First-principles data

According to r²SCAN, Ti replacing Si at the (011) twin boundary of C54-type TiSi2 (0.88 at./nm² of solute, a < b < c) has a minimum Ti-Si internuclear distance of 2.47 Å, a closest Ti-Ti approach of 2.57 Å, a Bader charge of the Ti solute of 0.97 e and an expansion normal to the boundary relative to the clean boundary of 0.04 Å.